Calculated properties

The reaction O-H* + Si3H8 → O-SiH2(SiH3)* + SiH4 on a-HfO$_2$ with an OH site density of 6.7 sites/nm² (1.19 nm² cell, gas at 10 Pa) was studied in transition-state theory on r²SCAN+rVV10 (remark: this method missed its lab check on sticking probabilities; one patch of a glass that a learned potential made; with estimated vibrations), where its log10 of the net rate per site in s⁻¹ at 150 °C, for this reaction in the absence of competing ones equals -6.1, its log10 of the net rate per site in s⁻¹ at 250 °C, for this reaction in the absence of competing ones equals -5.3, its log10 of the net rate per site in s⁻¹ at 350 °C, for this reaction in the absence of competing ones equals -4.8 and its log10 of the net rate per site in s⁻¹ at 450 °C, for this reaction in the absence of competing ones equals -4.4. Within transition-state theory on r²SCAN+rVV10, the reaction [C4H9S]* + SiH3(NSi2H6) → NSi2H6* + [C4H9S]SiH3 at a full inhibitor layer of butanethiol (bound by BuSH → C4H9S* + ½ H2; 5.6 per nm²) on clean (100)-oriented TiN surface (1.78 nm² cell, gas at 10 Pa) (remark: not checked against measurements; from a constrained structure, not a true saddle; the final products' energy is unknown; the reference layer relaxed to a lower form; with estimated vibrations) is found to have a log10 of the net rate per site in s⁻¹ at 150 °C, for this reaction in the absence of competing ones of -54.6, a log10 of the net rate per site in s⁻¹ at 250 °C, for this reaction in the absence of competing ones of -44.8 and a log10 of the net rate per site in s⁻¹ at 350 °C, for this reaction in the absence of competing ones of -38.2. The reaction [C6H5N]H* + Ru(EtCp)2 → [C6H5N]Ru(EtCp)* + EtCpH (Ru(EtCp)2 = bis(ethylcyclopentadienyl)ruthenium) at a full inhibitor layer of aniline (bound by aniline → C6H6N* + ½ H2; 3.5 per nm²) on (2×1) oxygen-covered W(110) surface (½ ML in threefold sites) (1.70 nm² cell, gas at 10 Pa) was studied in transition-state theory on r²SCAN+rVV10 (remark: not checked against measurements; from a constrained structure, not a true saddle; the final products' energy is unknown; with estimated vibrations), where its log10 of the net rate per site in s⁻¹ at 150 °C, for this reaction in the absence of competing ones equals -61.5, its log10 of the net rate per site in s⁻¹ at 250 °C, for this reaction in the absence of competing ones equals -50.0 and its log10 of the net rate per site in s⁻¹ at 350 °C, for this reaction in the absence of competing ones equals -42.1. Within transition-state theory on rev-vdW-DF2//r²SCAN+rVV10, the reaction Ru(cymene)(chd·H)* + H2 → Ru(chd·H)(H2)* + cymene (with further changes of bonds) on Ru(cymene)(chd)-dosed a-SiO$_2$, 4.1 OH/nm², i.e. O-H* + Ru(cymene)(chd) → O-Ru(cymene)(chd·H)* (1.45 nm² cell, gas at 10 Pa) (remark: not checked against measurements; a lower path may exist; one patch of a glass that a learned potential made; other bonds change too; the precursor's own reaction is doubtful; the saddle covers only part of the step; the slab has a lower form; with estimated vibrations) is found to have a log10 of the net rate per site in s⁻¹ at 150 °C, for this reaction in the absence of competing ones of -10.1, a log10 of the net rate per site in s⁻¹ at 250 °C, for this reaction in the absence of competing ones of -7.3, a log10 of the net rate per site in s⁻¹ at 350 °C, for this reaction in the absence of competing ones of -5.4 and a log10 of the net rate per site in s⁻¹ at 450 °C, for this reaction in the absence of competing ones of -4.0.